Computed values

- gaseous MoCl5(NiPr2), name: pentachloro(diisopropylamido)molybdenum: ωB97X-D3(BJ) min. Mo-Cl distance (centre to ligand) 2.249 Å, longest Mo(center)–Cl(ligand) distance 2.309 Å, distance between the molybdenum and nitrogen atoms 2.219 Å, smallest Cl–Mo–Cl valence angle 89 °, largest chlorine–molybdenum–chlorine bond angle 177 °, smallest angle subtended at molybdenum by its chlorine and nitrogen neighbours 80 °